compound	symmetry	system	lab value	theory	remark	conduction-band effective mass [m_e]
ZrTiO4	Cm	+1.6% uniaxial strain along [010]	-	GLLB-SC	-	7.39
GeSi5N8	Pm	-1% biaxial strain in the (010) plane	-	r2SCAN meta-GGA	-	0.47
GeSi9	R3m, No. 160	biaxial ε_∥ = +3%, (0001) plane	-	DFT-LDA	doubtful: the gap is so narrow that the bands may be inverted	0.31
KMgBi	P4/nmm	-	-	revTPSS	-	0.07
6H-SiC	P63mc	-1% biaxial strain in the (0001) plane	unstrained SiC (6H, P63mc): electron mass 0.61 m_e	DFT (PBEsol)	-	0.62
Zn4CdS5	I-4m2, No. 119	-	-	r2SCAN meta-GGA	-	0.19
Mg3Cd2S3Se2	R3m, No. 160	-	-	DFT (PBEsol)	-	0.18
TaSbO5	P2/m	-	-	DFT (PBEsol)	-	0.42
novgorodovaite (CaCH2O3Cl)	-	-1.5% (001) biaxial strain, out-of-plane dimension fixed	-	r2SCAN meta-GGA	doubtful	3.09
baddeleyite-type titanium dioxide	P2_1/c, No. 14	biaxial ε_∥ = +0.8%, (001) plane	unstrained TiO2 (anatase, I41/amd): electron mass 1 m_e (smallest effective mass, slightly oxygen-deficient)	DFT (PBEsol)	doubtful	1.84
t-selenium	-	under uniaxial strain of -1% in the [11-20] direction	-	GLLB-SC	-	0.22
AlB5N6	R32, No. 155	+2% (0001) biaxial strain, out-of-plane dimension fixed	-	revPBE+D3(BJ)	-	0.98
Ti2HfBa3O9	Pmm2, No. 25	-	-	WC	-	0.73
pre-perovskite PbTiO3	I4/m	+1.5% biaxial strain in the (001) plane	-	DFT (PBE)	-	1.09
Na2HCl	R-3m	-	-	DFT-LDA	-	0.50
Be3Zn3S4Se2	Cm	+1% uniaxial strain along [001]	-	GLLB-SC	-	0.24
Ga3InSe4	P3m1, No. 156	biaxial ε_∥ = -1%, (0001) plane	-	r2SCAN meta-GGA	-	0.13
α-quartz silica	P3_121, No. 152	biaxial ε_∥ = +0.75%, (0001) plane	SiO2 (amorphous): electron mass 0.5 m_e (film, tunnelling effective mass, thermally grown thin oxide, Fowler-Nordheim tunnelling)	r2SCAN meta-GGA	-	0.50
Al4GaP5	Imm2, No. 44	under uniaxial strain of +1% in the [010] direction	-	DFT-LDA	-	0.33
TaYLi4O6	C2, No. 5	-	-	revPBE	-	0.88
Mo3WSSe7	-	two-dimensional (2D) nanosheet	-	LAK	-	0.47
LiGaO2 (lithium gallate)	P4_12_12, No. 92	-	-	optB88-vdW	-	0.41
KAg2PS4	I-42m	at 6 GPa	-	DFT (PBEsol)	-	0.23
MgLa2O4	I4/mmm	-0.8% biaxial strain in the (001) plane	-	DFT (PBEsol)	-	0.53